Ag-In compound AgIn (Pm-3m)
functional: MACE-MPA-0 (machine-learned potential)
volume per atom: 21.3 Å3/atom

w-BN (P63mc), +1.5% biaxial (10-10) strain at constant perpendicular cell length
functional: mBJ
calculated band gap: 6.66 eV
experimental value: unstrained BN (hexagonal, P63/mmc): band gap = 6.0 eV

CaH4ZnO4, sheet, biaxial strain ε∥ = +1%
functional: WC
calculated lowest direct bandgap: 2.994 eV

Li2InGaO4 (C2/m)
functional: MACE-MPA-0 (machine-learned potential)
lowest zone-center optical phonon frequency (negative if imaginary): 141.8 1/cm

rock-salt NaH, biaxial ε∥ = -1%, (001) plane
functional: DFT-PBEsol
theoretical density: 1.468 g/cm³
mean distance to the closest neighbouring atom: 2.373 Å
minimum first-shell distance around H: 2.373 Å
longest H bond length in the first coordination shell: 2.410 Å
out-of-plane strain ε⊥ for the (001) orientation: 0.531 %
experimental value: unstrained NaH (rock-salt, Fm-3m): density = 1.396 g/cm³

diamond cubic Sn, uniaxial strain ∥ [001]: -1.6%
functional: PET-OMAD-S (machine-learned potential)
ΔE vs. the undeformed cell: 0.978 meV/atom
applied uniaxial stress (σ > 0 for tension): -0.539 GPa

NiBiSbTe4, sheet
functional: DFT-PBE
net magnetization: 0.24 μB/atom

YAlN2 (yttrium aluminum nitride) (P4/mmm)
functional: rSCAN
volume per atom: 12.0 Å3/atom

TiPtSe2Te2 (P-3m1)
functional: WC
net magnetization: 0.05 μB/atom

Ti4AlSi3 (Pm), -2.4% biaxial strain in the (010) plane, other dimensions held
functional: DFT-r2SCAN
mean distance to the closest neighbouring atom: 2.466 Å
minimum first-shell distance around Si: 2.386 Å
longest Si bond length in the first coordination shell: 2.734 Å

Ni-Cu-In compound Ni3CuIn2 (P-6m2), 6 GPa
functional: DFT-PBEsol
volume change: -3.617 %

Ag2IBr (Imma)
functional: PBE+D3
formation energy from the elements: -0.45 eV per atom

TaNbN (tantalum niobium nitride) (Cm), biaxial ε∥ = +1.6%, (001) plane
functional: MACE-MPA-0 (machine-learned potential)
ΔE vs. the undeformed cell: 7.873 meV/atom
average of the two in-plane principal stresses (tension taken as positive): 5.748 GPa

fcc Cr
functional: CHGNet 0.3.0 (machine-learned potential)
E − E_bcc: 124.5 meV/atom

NaLaTi2O6 (sodium lanthanum titanium oxide) (I-42m), biaxial ε∥ = +1.2%, (100) plane
functional: DFT-PBE
ΔE vs. the undeformed cell: 3.177 meV/atom
average of the two in-plane principal stresses (tension taken as positive): 3.812 GPa

Ba2Zr2Ni3O8 (barium zirconium nickel oxide) (I4/mmm)
functional: MACE-MPA-0 (machine-learned potential)
volume per atom: 14.5 Å3/atom

Hf2ZrSe3Te3 (P3m1), biaxial ε∥ = -1%, (0001) plane
functional: DFT-PBEsol
density of states N(E) averaged over approximately EF ± 0.2 eV: 0.271 states/eV per atom

ZrMoGeSi3 (Amm2)
functional: WC
density of states N(E) averaged over approximately EF ± 0.2 eV: 0.401 states/eV per atom

GdMn4B4 (gadolinium manganese boride) (P42/nmc)
functional: PBE+U
volume per atom: 10.4 Å3/atom

Zr2SnPtS8 (zirconium tin platinum sulfide) (C2/m), C2/m-ordered, unlike-pair fraction 67%
functional: revPBE
calculated band gap: 0.59 eV

PtPdSTe (R3m)
functional: rev-vdW-DF2
volume per atom: 20.5 Å3/atom

TiNbSi4 (F222)
functional: WC
density of states N(E) averaged over approximately EF ± 0.2 eV: 0.256 states/eV per atom

Sn4SSe2Te (Pmmm)
functional: DFT-r2SCAN
incompressibility: 53 GPa

B5P3As2 (R3m), +3% biaxial (0001) strain at constant perpendicular cell length
functional: DFT-r2SCAN
average electron effective mass: 0.34 m₀